DFT results

Formula, System, Theory, Remark, Chain tilt θ_t away from the perpendicular to the surface [degrees]
Mo(110) (clean surface), "ordered monolayer of the amine C12H27N (R-NH2 → RNH2*, R = dodecyl), 4.77 molecules per nm², 1 per cell", rev-vdW-DF2, this kind of calculation missed its lab check; such tilts were far too large, 32
(1̄11) face of bare monoclinic HfO₂, "ordered monolayer of the thiol C6H6S (R-SH → RS* + H*, R = phenyl, H* on a surface anion), 2.29 molecules per nm², 1 per cell", rev-vdW-DF2, this kind of calculation missed its lab check; such tilts were far too large, 59